Simulation summary

Within PBE, Ag2GeS3 in Cmc21 is found to have a heat of formation of -0.23 eV/atom. In experiments on it, the formation enthalpy is -198 kJ/mol, or -0.342 eV/atom (298 K, EMF). AgCaP in P-62m was studied in r2SCAN+rVV10, where its heat of formation equals -0.87 eV/atom.